First-principles data

compound & case & functional & remark & result \\
\hline
the reaction Ti(N(CH3)2)3* → Ti(N(CH3)2)2* + N(CH3)2* on Si/Ti-terminated Ti5Si3(0001) & - & rev-vdW-DF2 & the program warned about an electronic state & d_TS(Ti-N), breaking bond 3.67 Å; TS imaginary mode frequency with a frozen slab (absolute value) 9 cm⁻¹; net atomic Bader charges summed over the adsorbate in the transition state -0.46 e; ΔZPE‡ (forward) -0.07 eV \\
reaction Ti(N(CH3)2)2Cl2* + H* → Ti(N(CH3)2)Cl2* + HN(CH3)2* on Si-terminated C54-TiSi2(111) precovered with 13.9 H per nm² & A = 1.36 nm² & rev-vdW-DF2 & the surface itself rearranges; the layer rearranges into a higher form than its reference, and a lower one may exist; may include a further rebuilding of the surface; the barrier may be too low, as DFT didn't follow the whole path; DFT didn't follow the whole path & d_TS(Ti-N), breaking bond 1.98 Å; N-H separation at the saddle point for the nascent bond 1.48 Å; TS imaginary mode frequency with a frozen slab (absolute value) 1386 cm⁻¹; net atomic Bader charges summed over the adsorbate in the transition state -0.33 e; ΔZPE‡ (forward) -0.03 eV \\